Simulation summary

Formula & Case & Theory & Remark & Minimum recoil energy for ejection [eV] & Ratio of threshold recoil energy to frozen-atom removal energy \\
\hline
Si(100)(2×1) with Cl–Si–Si–Cl dimers after replacement of Cl by F to a coverage of 6.8 × 10¹⁴ atoms/cm² & recoil ejection of SiF from the surface, SiF group with 3 Si–Si bonds to the solid and its Si at 1.51 Å below the outermost atom, launched as a whole along the outward normal, 1.18 nm² surface cell, T = 0 K & r2SCAN molecular dynamics & this method missed its lab check on differences between elements' cohesive energies; the threshold for a recoil of one of its atoms alone could be quite different & 8.19 & 1.32 \\